Simulation summary

Compound; Space group; Case; Functional; Electronic density of states near the Fermi level (within about 0.2 eV) [states/eV per atom]; E_strain [meV atom⁻¹]; Mean in-plane normal stress in the tension-positive convention [GPa]
orthorhombic LiCuAg3Zn4; Imm2; under biaxial strain of +0.5% in the (010) plane; hybrid DFT (HSE06); 0.230; 0.343; 0.791
Mg2CdY3Cu3; Amm2; -2.25% biaxial strain in the (001) plane; DFT (PBEsol); 0.782; 7.335; -2.468